DFT results

When InP (100) with an AlInAs2 (001) [zincblende (100)] overlayer, coincidence cell 2 is calculated with r2SCAN+rVV10, the interface dipole is 0.19 eV. We ran r2SCAN+rVV10 on LaYO3 (001) with a PbSe (110) overlayer and found that its interface dipole is 0.42 eV. We ran r2SCAN+rVV10 on Fm-3m ThN(100) on Fd-3m MgAl2O4(100) and found that its interface dipole is -0.58 eV. We ran r2SCAN+rVV10 on BiITe on WS2 and found that its interface dipole is -0.037 eV. When NdCuS2 (001) with a Co2Al9 (101) overlayer is calculated with r2SCAN+rVV10, the interface dipole is -0.16 eV. We ran r2SCAN+rVV10 on GaAs (110) with a NbP (001) overlayer and found that its interface dipole is -0.21 eV. We ran r2SCAN+rVV10 on SiO2 (110) (I-42d) with a LaTe (100) overlayer and found that its interface dipole is -1.28 eV. We ran r2SCAN+rVV10 on I-42d CuAlS2(110) on Fd-3m Si(110), fit 2 and found that its interface dipole is -0.21 eV. We ran r2SCAN+rVV10 on SiO2 (100) (I-42d) with a Sm (0001) overlayer and found that its interface dipole is -0.81 eV. When Mo0.5W0.5Te2 on BiOI is calculated with r2SCAN+rVV10 (remark: unreliable, as it has next to no gap), the interface dipole is 0.027 eV.